Crystal, Symmetry, Method, Formation energy from the elements [eV/atom]
monoclinic Sr2Sb2O7, C2/m, DFT (PBEsol), -2.04